w-AlN, defect pair of a Ge atom occupying an Al lattice site and a Zr atom occupying an Al lattice site, charge +1, spin 1/2, about Cs symmetry, nucleus: N with 3 Al at 1.84 to 1.88 Å and 1 Zr at 2.14 Å, 2.14 Å from the atom with the most spin
functional: r²SCAN on HSE06 geometries
remark: this charge is never the stable one
CQ(¹⁴N): -0.54 MHz
spin-up minus spin-down electron count in the atom's Voronoi cell: 0.052 electrons